1. Tb5AsSe5 (C2/m), (010) surface: r²SCAN+rVV10 work function 3.1 eV
2. Y₃Rh₄Hg (112̄6) surface (R3̄m): PBEsol work function 3.5 eV